DFT results

MgSe in P63mc, on the lattice of MgS
functional: DFT-PBE
electron effective mass m*: 0.21 m₀

Y₂TiSiO₇ in Cm
functional: r2SCAN+rVV10
electron effective mass m*: 2.97 m₀

Sr₆GaN₅ in P6₃/mcm, ε_biax = +2% in the (0001) plane
functional: DFT-PBEsol
electron effective mass m*: 0.28 m₀

2H-AlN
functional: DFT (r2SCAN)
electron effective mass m*: 0.31 m₀

Pb₂HfTiO₆ in P4mm
functional: DFT (LDA)
remark: doubtful
electron effective mass m*: 0.77 m₀

SrPbZr₂O₆ in P4/mmm
functional: DFT (r2SCAN)
remark: doubtful
electron effective mass m*: 0.81 m₀

ordered In₀.₅Ga₀.₅Se in P6̄m2, ε_biax = -1.6% in the (0001) plane
functional: PBE+D3(BJ)
electron effective mass m*: 0.10 m₀

In₂GaAlO₆ in Cm
functional: DFT-PBE
electron effective mass m*: 0.22 m₀

zinc-blende AlAs in F-43m, +1.5% uniaxial strain along [111], other dimensions held
functional: WC
electron effective mass m*: 0.32 m₀
measured: unstrained AlAs (zincblende, F-43m): electron mass 0.35 m_e (X minimum)

BiIn₂GaO₆ in R3
functional: DFT (LDA)
electron effective mass m*: 0.57 m₀

KLaHfO₄ in P4/nmm
functional: revPBE
electron effective mass m*: 1.34 m₀

MgCd₄ZnS₆ in P3m1, ε_biax = +2.4% in the (101̄0) plane
functional: vdW-DF2
electron effective mass m*: 0.15 m₀

LiAgTa2O6 in R3
functional: DFT-PBEsol
electron effective mass m*: 0.86 m₀

Li₂HfMoO₆ in R3
functional: DFT-PBE
remark: doubtful
electron effective mass m*: 1.48 m₀

Cd3ZnTe2Se2 in Cmm2
functional: DFT (LDA)
remark: doubtful: the gap is so narrow that the bands may be inverted
electron effective mass m*: 0.03 m₀

Cd4Mg4Te7Se in P3m1
functional: RPBE
electron effective mass m*: 0.13 m₀

RbAgIn₂Br₈ in P1̄, at 2 GPa
functional: DFT (r2SCAN)
electron effective mass m*: 0.40 m₀

Sc2O3 in Pbcn, on the lattice of Y2O3
functional: DFT (r2SCAN)
electron effective mass m*: 1.81 m₀

GaS in P63mc, +3.38% shear strain between [1-100] and [11-20]
functional: DFT (LDA)
electron effective mass m*: 0.42 m₀

ordered AlP₀.₅As₀.₅ in R3m
functional: SCAN
electron effective mass m*: 0.32 m₀

InAlGa2S6 in Cm
functional: DFT-PBEsol
electron effective mass m*: 0.17 m₀

cubic perovskite KPbBr₃
functional: DFT (LDA)
electron effective mass m*: 0.18 m₀

PbBi2Se4, sheet, +3% uniaxial strain in its plane, at right angles to a shortest lattice vector
functional: WC
electron effective mass m*: 0.11 m₀

LaBiGa2O6 in R3
functional: DFT-PBE
electron effective mass m*: 0.67 m₀